Calculated properties

## KEuPdO3 (C2/m), (100) surface, ending in O over EuO
r2SCAN meta-GGA results
γ_surf: 0.7 J/m2

## Mg4P6N12S (I-43m), (100) surface, ending in half a plane of P over 2 Mg
r2SCAN meta-GGA results
γ_surf: 2.1 J/m2

## (103) intermetallic MnCo₂Al₃ surface (P4/mmm), terminated by MnCo₂Al₃ over MnCo₂Al₃
r2SCAN meta-GGA results
γ_surf: 2.1 J/m2

## (101) L10 GaMn surface, terminated by GaMn over GaMn
r2SCAN meta-GGA results
γ_surf: 1.1 J/m2

## Zr10Si7 (P-31m), (10-11) surface, ending in Zr over Si
r2SCAN meta-GGA results
γ_surf: 1.9 J/m2

## BaSr₂O₃ (barium strontium oxide) (P-3m1), (10-11) slab, terminated by a half-occupied layer of Ba over O
r2SCAN meta-GGA results
γ_surf: 0.7 J/m2

## (010) K₃Zr(SO₄)F₅·H₂O surface (P2₁/c), terminated by O (out of SO₂) over H, O, SO (out of SO₂), H, O, O, 2 K, F, K, ZrF₂, F, F, F, F, ZrF₂, K, F, 2 K, O, O, H and SO₂
r2SCAN meta-GGA results
γ_surf: 0.3 J/m2

## (100) NaCl-type calcium selenide surface, terminated by CaSe over CaSe
r2SCAN+rVV10 results
γ_surf: 0.6 J/m2

## (001) Mn₅GeB₂ surface (I4/mcm), terminated by a half-occupied layer of Ge over 2 Mn
r2SCAN meta-GGA results
γ_surf: 1.6 J/m2

## (001) intermetallic LaPdAl₄ surface (Cmcm), terminated by a half-occupied layer of Al over Al and LaPdAl
r2SCAN meta-GGA results
γ_surf: 1.4 J/m2

## NbMn₂P₁₂ (niobium manganese phosphide) (C2/c), (001) slab, terminated by P over Mn
r2SCAN meta-GGA results
γ_surf: 1.1 J/m2

## CaNi₂P₂ (calcium nickel phosphide) (I4/mmm), (103) slab, terminated by Ni over P
r2SCAN meta-GGA results
γ_surf: 1.0 J/m2